DFT results

MgCd2CoO4 [Cm], -1.5% uniaxial strain along [001]; PBEsol; near-Fermi-level density of states (DOS, window half-width ≈ 0.4 eV): 0.327 states/eV per atom; maximum spin magnetic moment on a single atom: 2.217 μB; ΔE vs. the undeformed cell: 0.814 meV/atom; uniaxial stress (+ tensile, − compressive): -1.229 GPa
TiMn2 [P63/mmc]; LDA; near-Fermi-level density of states (DOS, window half-width ≈ 0.4 eV): 1.286 states/eV per atom
Ba2FeSnO6 [Pmmm]; PBEsol; near-Fermi-level density of states (DOS, window half-width ≈ 0.4 eV): 0.118 states/eV per atom; spin polarisation in the vicinity of the Fermi level: -18.30 %; maximum spin magnetic moment on a single atom: 3.210 μB; relative energy vs. the P4/mmm polymorph: -0.65 meV/atom
Co2AuCu3Sn6 [P312]; PBEsol; near-Fermi-level density of states (DOS, window half-width ≈ 0.4 eV): 0.515 states/eV per atom
Ti2TaNbSi8 [Cm], -1% uniaxial strain along [001]; PBEsol; near-Fermi-level density of states (DOS, window half-width ≈ 0.4 eV): 0.397 states/eV per atom; ΔE vs. the undeformed cell: 0.789 meV/atom; uniaxial stress (+ tensile, − compressive): -1.740 GPa
Ga3B3N4P2 [P3m1], at 3 GPa; LDA; near-Fermi-level density of states (DOS, window half-width ≈ 0.4 eV): 0.254 states/eV per atom
GaMn [Pm-3m]; SCAN (remark: not the ground state; doubtful); near-Fermi-level density of states (DOS, window half-width ≈ 0.4 eV): 0.738 states/eV per atom
Cs2LiTe3 [Cmcm]; PBE (remark: doubtful); near-Fermi-level density of states (DOS, window half-width ≈ 0.4 eV): 0.424 states/eV per atom
Sn6O [P-31c]; PBEsol; near-Fermi-level density of states (DOS, window half-width ≈ 0.4 eV): 0.464 states/eV per atom
Hf3Ti2NbN6 [Amm2], +1.12% shear strain between [001] and [010]; LDA; near-Fermi-level density of states (DOS, window half-width ≈ 0.4 eV): 0.351 states/eV per atom
TiTaNb5N7 [I4mm], at 8 GPa; PW91; near-Fermi-level density of states (DOS, window half-width ≈ 0.4 eV): 0.436 states/eV per atom
TaRuC2 [P-6]; r²SCAN; near-Fermi-level density of states (DOS, window half-width ≈ 0.4 eV): 0.430 states/eV per atom
WPbSi2O8 [Imm2], at 5 GPa; PBEsol; near-Fermi-level density of states (DOS, window half-width ≈ 0.4 eV): 0.227 states/eV per atom
ZrTi2NbSi8 [Pmm2]; LDA; near-Fermi-level density of states (DOS, window half-width ≈ 0.4 eV): 0.345 states/eV per atom
ordered Zr0.5Ti0.5N [C2/m], -1.5% uniaxial strain along [001]; PBEsol; near-Fermi-level density of states (DOS, window half-width ≈ 0.4 eV): 0.377 states/eV per atom; ΔE vs. the undeformed cell: 2.959 meV/atom; uniaxial stress (+ tensile, − compressive): -5.916 GPa
W3NbSe2Te6 [Pm]; SCAN; near-Fermi-level density of states (DOS, window half-width ≈ 0.4 eV): 0.287 states/eV per atom